r2SCAN meta-GGA predicts that substitutional molybdenum on the zirconium site (site 3 of 3) in HfZr₅N₅ (P1̄) (1 in 15) has a lattice constant a of 4.571 Å, a lattice constant b of 5.598 Å, a lattice constant c of 6.427 Å, a mean distance from the doped site to its 5 nearest neighbours of 2.288 Å and a change in volume per atom of -1.121 %.
HSE12s gives BeCu₂SnTe₄ (I4̄) a calculated widest gap near the Fermi level of 1.038 eV and a calculated gap between filled and empty levels of 1.038 eV.
DFT (PBEsol) gives the CaCu₃ (112̄0) surface (R3̄m) (4.1 Å film) (remark: doubtful) a density of states within about 0.2 eV of the Fermi level of 0.363 states/eV per atom.
HSE06 hybrid DFT gives substitutional nickel on the gold site in L11-ordered AuCu (1 in 16) a density of states within about 0.4 eV of the Fermi level of 0.262 states/eV per atom.
r2SCAN meta-GGA gives the YZr₄Ru₅ (110) surface (P4/mmm) (4.6 Å film) a density of states within about 0.2 eV of the Fermi level of 0.759 states/eV per atom.
HISS gives the (11-20) surface of Ni2In3 (P-3m1) (8.7 Å film) a work function of 4.46 eV.
r2SCAN meta-GGA gives the Pb₂CdS₃ (100) surface (Immm) (8.0 Å film) a calculated band gap of 1.65 eV.
r2SCAN meta-GGA gives Hf₃Cr₂FeAu₃Si₆ (F222) a density of states within about 0.4 eV of the Fermi level of 0.490 states/eV per atom, a spin polarisation near the Fermi level of -13.95 %, a largest spin moment on one atom of 3.260 μB and an energy of mixing from HfFeAuSi2 and HfCrAuSi2 in the I-4m2 structure of -17.56 meV/atom.
DFT (PBEsol) predicts that the holmium oxide fluoride (101̄1) surface (R3̄m) (9.7 Å film) has a mean distance to the nearest neighbour of 2.189 Å, a distance between the film's outermost nuclei of 8.740 Å and a shortest distance between two atoms of 2.116 Å.
r²SCAN+rVV10 gives the neutral niobium vacancy in NbWTe₄ (P3̄m1) (48-atom cell) (remark: doubtful: the cells may differ in a second way, such as a distortion that only some of them made, so their differences needn't come from the stated change) a largest shift of a host atom of 0.106 Å.
optB86b-vdW gives substitutional zinc on the niobium site (site 3 of 3) in pentaniobium trisilicide (Fmmm) (1 in 20) (remark: doubtful: it includes the strain energy of another functional's geometry) a substitution energy of 1.96 eV.
GW (G0W0@r²SCAN) predicts that Cs₂Cu₂SSe (Amm2) has a calculated widest gap near the Fermi level of 2.585 eV and a calculated gap between filled and empty levels of 2.585 eV.
HSE06 hybrid DFT predicts that Sr₂HfBiO₆ (P2₁/c) (remark: doubtful: it includes the strain energy of another functional's geometry) has a formation energy of -2.54 eV/atom.
PET-OMat-S (machine-learned potential) predicts that substitutional gallium on the indium site in Ni₉InSb₂ (P4/mmm) (1 in 4) has a substitution energy of -0.77 eV.
r2SCAN meta-GGA gives substitutional lead on the indium site in diindium selenide (P3̄m1) (1 in 18) a substitution energy of 0.26 eV.
rVV10 gives Pt₂Se₃Te (Pm) a calculated band gap of 0.00 eV.